DFT results

Within r2SCAN meta-GGA, Sc5MgPd4 (#123) is found to have a colour CIELAB (L*) of 75, a colour CIELAB (a*) of 2, a colour CIELAB (b*) of 29 and a colour CIELAB (C*) of 29.
Ca3NiIn3Si2 (P-62m) was studied in r2SCAN meta-GGA, where its field gradient Vzz (Si) equals -5.50 ×10²¹ V/m² and its field gradient's asymmetry (Si) equals 0.00.
YCu2F6 (C2/m) was studied in r2SCAN meta-GGA, where its energy of formation equals -2.8 eV/atom.
Within r2SCAN meta-GGA, BaMg2In2 (#129) is found to have a unscreened plasma energy of free electrons of 4.50 eV, a least unscreened plasma energy over polarisations of 3.82 eV, a lowest plasmon of 10.14 eV, a plasmonic quality −ε1/ε2 at 633 nm of 0.08, a sunlight absorbed by an opaque piece of 40 % and a daylight through a 10 nm film of 30 %.
Mg(HF2)2 (#70) was studied in r2SCAN meta-GGA, where its mean Bader basin volume (Mg) equals 4.7 Å³, its mean Bader basin volume (H) equals 0.8 Å³ and its mean Bader basin volume (F) equals 12.9 Å³.
TlBiCdSe3 (#11) was studied in r²SCAN+rVV10, where its nearest neighbours (Cd–Se) equals 2.64 Å, its nearest neighbours (Bi–Se) equals 2.77 Å and its nearest neighbours (Tl–Se) equals 3.20 Å.
RuRhZnSb (F-43m) was studied in r2SCAN meta-GGA, where its volume equals 15 Å³/atom.
Ag2As3Se6 (C2/m) was studied in r2SCAN meta-GGA, where its states at the Fermi level equals 0.36 per eV per atom.
Pt2PdGa (Fmmm) was studied in r2SCAN meta-GGA, where its unscreened plasma energy of free electrons equals 4.36 eV, its least unscreened plasma energy over polarisations equals 4.05 eV, its plasmonic quality −ε1/ε2 at 633 nm equals 0.06, its sunlight absorbed by an opaque piece equals 38 %, its daylight through a 10 nm film equals 15 % and its mean interband ε2 from 800 to 2500 nm equals 39.
2H-CsNiF3 was studied in r²SCAN+U, where its mean spins with what they induce (Ni) equals 2 μB.
CaSeO3 (#14) was studied in r²SCAN with spin–orbit coupling, where its r2SCAN gap with the coupling equals 4.64 eV.
HfZrTiNi3PdAs4 (#6) was studied in r2SCAN meta-GGA, where its plasma frequency equals 0.91 eV, its rms Fermi velocity equals 2.03 ×10⁵ m/s, its resistivity times mean free path equals 133 ×10⁻¹⁶ Ω m², its lowest plasma frequency equals 0.71 eV, its highest plasma frequency equals 1.10 eV and its resistivity times mean free path along best axis equals 97.6 ×10⁻¹⁶ Ω m².